r2SCAN meta-GGA gives a P-for-N substitution in α-silicon nitride (P31c, trigonal) (6c Wyckoff site, 3 Si neighbors, mean distance 1.73 Å) a closest phosphorus–nitrogen distance, charge state +2 of 1.96 Å, a phosphorus displacement from the lattice site in the +2 charge state of 0.96 Å, a closest phosphorus–silicon distance, charge state +1 of 2.11 Å, a phosphorus displacement from the lattice site in the +1 charge state of 0.55 Å, a closest phosphorus–silicon distance, charge state 0 of 2.07 Å and a phosphorus displacement from the lattice site in the 0 charge state of 0.64 Å. HSE06 hybrid DFT gives P on N's site in ScAl7N8 (Cm) (an ordered alloy, on the 2a site with 4 Al neighbours at a mean 1.94 Å) a closest phosphorus–nitrogen distance, charge state +6 of 1.68 Å, a phosphorus displacement from the lattice site in the +6 charge state of 1.60 Å, a closest phosphorus–nitrogen distance, charge state +2 of 1.84 Å, a phosphorus displacement from the lattice site in the +2 charge state of 0.37 Å, a closest phosphorus–aluminum distance, charge state +1 of 2.26 Å and a phosphorus displacement from the lattice site in the +1 charge state of 0.07 Å. HSE06 hybrid DFT gives a P-for-Al substitution in YAl3N4 (yttrium aluminum nitride) (Cm, monoclinic) (ordered compound, not a random alloy, Wyckoff site 2a, 4 × N at d_avg = 1.96 Å) (remark: this charge state isn't settled) a closest phosphorus–nitrogen distance, charge state -3 of 1.77 Å, a phosphorus displacement from the lattice site in the -3 charge state of 0.80 Å, a closest phosphorus–nitrogen distance, charge state -4 of 1.86 Å and a phosphorus displacement from the lattice site in the -4 charge state of 0.92 Å. r2SCAN meta-GGA gives a P interstitial defect in cubic boron nitride (remark: the guest may have taken a host atom's site) a closest phosphorus–nitrogen distance, charge state +3 of 1.66 Å and a closest phosphorus–nitrogen distance, charge state +1 of 1.67 Å. DD-RSH-CAM predicts that a P interstitial defect in InAl7N8 (indium aluminum nitride) (Cm, monoclinic) (ordered alloy) (remark: the guest may have taken a host atom's site) has a closest phosphorus–nitrogen distance, charge state +5 of 1.65 Å. r2SCAN meta-GGA gives a P-for-N substitution in AlN (aluminum nitride) (remark: this charge state isn't settled) a closest phosphorus–nitrogen distance, charge state +6 of 1.71 Å, a phosphorus displacement from the lattice site in the +6 charge state of 1.63 Å, a closest phosphorus–nitrogen distance, charge state +3 of 1.80 Å, a phosphorus displacement from the lattice site in the +3 charge state of 0.58 Å, a closest phosphorus–aluminum distance, charge state +1 of 2.19 Å and a phosphorus displacement from the lattice site in the +1 charge state of 0.02 Å. DD-RSH-CAM predicts that a P-for-N substitution in Ta3N5 (tantalum(V) nitride) (Cmcm, orthorhombic) (Wyckoff position 8f, coordinated by 4 Ta at 2.12 Å on average) (remark: this charge state isn't settled) has a closest phosphorus–nitrogen distance, charge state +6 of 1.62 Å, a phosphorus displacement from the lattice site in the +6 charge state of 2.03 Å, a closest phosphorus–nitrogen distance, charge state +4 of 1.70 Å, a phosphorus displacement from the lattice site in the +4 charge state of 2.04 Å, a closest phosphorus–tantalum distance, charge state 0 of 2.31 Å and a phosphorus displacement from the lattice site in the 0 charge state of 0.49 Å. r2SCAN meta-GGA predicts that a P-for-N substitution in GaN (gallium(III) nitride) (remark: this charge state isn't settled) has a closest phosphorus–nitrogen distance, charge state +2 of 1.86 Å, a phosphorus displacement from the lattice site in the +2 charge state of 0.51 Å, a closest phosphorus–gallium distance, charge state 0 of 2.17 Å and a phosphorus displacement from the lattice site in the 0 charge state of 0.02 Å.